monoclinic HfO₂, O-site F next to Hf-site Lu (F_O–Lu_Hf), charge -1, spin 1/2, on the O site with 3 Hf at a mean 2.08 Å, about C1 symmetry, nucleus: Hf with 7 O at 2.04 to 2.24 Å, 3.53 Å from the atom with the most spin | HSE06 | Voronoi spin population of the atom: 0.010 electrons | integrated d spin density inside the atomic PAW sphere: 0.010 electrons
4H-SiC [P6₃mc], C-site S next to Si-site vanadium, 4H polytype, charge 0, spin 3/2, on the quasi-cubic site of C and the quasi-cubic site of Si, about Cs symmetry, nucleus: Si with 4 C at 1.81 to 1.91 Å, 3.2 Å from the atom with the most spin, mean of 2 alike | PBEsol on HSE06 geometries | Voronoi spin population of the atom: 0.029 electrons